First-principles data

orthorhombic BeSiN$_{2}$(010) covered by orthorhombic TiSi(210); r2SCAN+rVV10; minimum interfacial distance 2.02 Å; interfacial dipole energy -0.0834 eV
PuBr3-type DyCl$_{3}$(021) covered by TiO$_{2}$(101) [I4$_{1}$/amd]; r2SCAN+rVV10; ideal work of separation (W$_{sep}$) 0.604 J/m2; minimum interfacial distance 2.17 Å; interfacial dipole energy -0.197 eV
L12 HfIr$_{3}$(111) covered by fcc Pd(111); r2SCAN+rVV10; ideal work of separation (W$_{sep}$) 4.87 J/m2; minimum interfacial distance 2.71 Å; work function of the film minus that of the substrate 0.391 eV
P42/mnm SnO2(100) on P42/mnm ZnF2(100), fit 2; r2SCAN+rVV10; ideal work of separation (W$_{sep}$) 2.34 J/m2; minimum interfacial distance 1.93 Å; interfacial dipole energy 0.0799 eV
R-3c Al2O3(0001) on R-3m RbNdS2(10-14), fit 2; r2SCAN+rVV10; ideal work of separation (W$_{sep}$) 1.46 J/m2; minimum interfacial distance 2.20 Å; interfacial dipole energy -0.354 eV
hexagonal Hf$_{5}$Ge$_{3}$(0001) deposited on hexagonal Si$_{3}$N$_{4}$(0001); r2SCAN+rVV10 with HSE06 band edges (remark: this method failed a lab check: a barrier's change between two metals on one substrate); Schottky barrier to the conduction band 3.27 eV; Schottky barrier to the valence band 2.52 eV
Fm-3m Rh(110) on P41212 Ti5Si4(101); r2SCAN+rVV10; ideal work of separation (W$_{sep}$) 5.51 J/m2; minimum interfacial distance 2.26 Å; work function of the film minus that of the substrate -0.117 eV
cubic SrTiO$_{3}$(100)/cubic LaP(100) interface; r2SCAN+rVV10 with HSE06 band edges; valence band offset E$_{v}$(film) − E$_{v}$(substrate) -3.07 eV; conduction band offset E$_{c}$(film) − E$_{c}$(substrate) 0.196 eV
Fm-3m Ac(111) on R-3m B6O(0001); r2SCAN+rVV10 with HSE06 band edges (remark: this method failed a lab check: a barrier's change between two metals on one substrate); Schottky barrier to the conduction band 0.299 eV; Schottky barrier to the valence band 2.50 eV
P-3m1 MgCl2(0001) on I-42d AgAlTe2(101); r2SCAN+rVV10; ideal work of separation (W$_{sep}$) 0.130 J/m2; minimum interfacial distance 3.63 Å; interfacial dipole energy -0.0122 eV
cubic BaO(100)/PbFCl-type LaSF(001) interface, fit 2; r2SCAN+rVV10 with HSE06 band edges; valence band offset E$_{v}$(film) − E$_{v}$(substrate) 1.53 eV; conduction band offset E$_{c}$(film) − E$_{c}$(substrate) 2.41 eV
amorphous SiO$_{2}$/HfO$_{2}$ interface modified by an oxide layer of 50 at.% Ba and 50 at.% Cs on a cation basis; DFT (r2SCAN) (remark: a learned potential made the glass); Δt (thickness added to the stack) 3.54 Å; per-cation energy referenced to the corresponding crystalline oxide -1.50 eV
NH4NaLi2Lu3Be2F17 (space group R3), start: HSE06; G₀W₀@HSE06; lowest direct HSE06+G0W0 bandgap 11.82 eV; minimum direct gap minus fundamental gap (G0W0 on HSE06) 0.13 eV
orthorhombic Sb$_{2}$S$_{3}$(100) covered by cubic NaCl(100); r2SCAN+rVV10; ideal work of separation (W$_{sep}$) 0.222 J/m2; minimum interfacial distance 2.88 Å; interfacial dipole energy -0.124 eV
Au(111) coating on ThO$_{2}$(110); r2SCAN+rVV10 (remark: this method failed a lab check: a work of adhesion's change between two substrates); separation work 0.850 J/m2; work of adhesion W$_{ad}$ (at most 2γ_metal) 0.850 J/m2; Young's contact angle 108 °
delafossite PtCoO$_{2}$(0001) deposited on rhombohedral Bi$_{2}$GeTe$_{4}$(0001); r2SCAN+rVV10 with HSE06 band edges (remark: this method failed a lab check: a barrier's change between two metals on one substrate); Schottky barrier to the valence band 0.694 eV
half-Heusler YNiSb(100) covered by cubic CaTe(100); r2SCAN+rVV10; ideal work of separation (W$_{sep}$) 1.57 J/m2; minimum interfacial distance 2.70 Å; interfacial dipole energy -0.642 eV
L12 Ni$_{3}$Si(100) covered by cubic HfN(100); r2SCAN+rVV10; ideal work of separation (W$_{sep}$) 3.99 J/m2; minimum interfacial distance 2.12 Å; work function of the film minus that of the substrate -2.72 eV
P42/mnm MgF2(101) on I-4 InPS4(100); r2SCAN+rVV10 with HSE06 band edges; valence band offset E$_{v}$(film) − E$_{v}$(substrate) -2.93 eV; conduction band offset E$_{c}$(film) − E$_{c}$(substrate) 3.23 eV
monolayer WSi$_{2}$N$_{4}$ contacted by Cu(100); r2SCAN+rVV10 with HSE06 band edges (remark: this method failed a lab check: a barrier's change between two contacts, against spectra); Schottky barrier to the conduction band 0.691 eV; Schottky barrier to the valence band 2.00 eV
HfO$_{2}$(001) [Pbca] covered by tetragonal ZrO$_{2}$(001), fit 2; r2SCAN+rVV10; ideal work of separation (W$_{sep}$) 3.55 J/m2; minimum interfacial distance 2.07 Å; interfacial dipole energy -0.537 eV
cubic ZnS(111)A covered by delafossite PtCoO$_{2}$(0001); r2SCAN+rVV10; minimum interfacial distance 2.21 Å; interfacial dipole energy -0.739 eV
rhombohedral RbLaO$_{2}$(10$\bar{1}$1) covered by trigonal La$_{2}$O$_{2}$Se(0001); r2SCAN+rVV10; ideal work of separation (W$_{sep}$) 0.779 J/m2; minimum interfacial distance 2.33 Å; interfacial dipole energy 2.07 eV
orthorhombic Ca$_{2}$SnO$_{4}$(010) covered by hexagonal Zr(0001); r2SCAN+rVV10; minimum interfacial distance 2.09 Å; interfacial dipole energy 0.731 eV
hexagonal V$_{2}$AlC(0001) deposited on rock-salt MgO(100), fit 2; r2SCAN+rVV10 with HSE06 band edges (remark: this method failed a lab check: a barrier's change between two metals on one substrate); Schottky barrier to the conduction band 2.44 eV; Schottky barrier to the valence band 4.25 eV
monoclinic SrBi$_{2}$O$_{4}$(100) covered by cubic LuMg(110); r2SCAN+rVV10 (remark: this method failed a lab check: work of separation); ideal work of separation (W$_{sep}$) 0.823 J/m2
CdTe–Cd$_{0.375}$Hg$_{0.625}$Te heterointerface (substrate: CdTe(110)); HSE06 with spin–orbit coupling; conduction band offset E$_{c}$(second layer) − E$_{c}$(first layer) -0.747 eV; valence band offset E$_{v}$(first layer) − E$_{v}$(second layer) -0.309 eV; calculated band gap E$_{g}$ of the first layer 1.27 eV; calculated band gap E$_{g}$ of the second layer 0.210 eV
AlIr on amorphous Al2O3; DFT (r2SCAN) (remark: a learned potential made the glass; this method failed a lab check: effective work function on HfO₂); metal gate effective work function 4.17 eV
trigonal CaI$_{2}$(0001)/rhombohedral Ca$_{2}$AsI(10$\bar{1}$1) interface, fit 2; r2SCAN+rVV10 with HSE06 band edges; valence band offset E$_{v}$(film) − E$_{v}$(substrate) -2.81 eV; conduction band offset E$_{c}$(film) − E$_{c}$(substrate) -0.633 eV
tetragonal NaPaN$_{2}$ (space group I4$_{1}$/amd, tetragonal); DFT (r2SCAN); E$_{form}$ -1.44 eV atom⁻¹
hexagonal Be(10$\bar{1}$0) deposited on orthorhombic Mg$_{2}$SiO$_{4}$(100); r2SCAN+rVV10 with HSE06 band edges (remark: this method failed a lab check: a barrier's change between two metals on one substrate); Schottky barrier to the conduction band 2.92 eV; Schottky barrier to the valence band 3.87 eV
orthorhombic OsP$_{2}$(010) covered by cubic Si(100), fit 3; r2SCAN+rVV10; ideal work of separation (W$_{sep}$) 2.53 J/m2; minimum interfacial distance 2.24 Å; interfacial dipole energy -0.0619 eV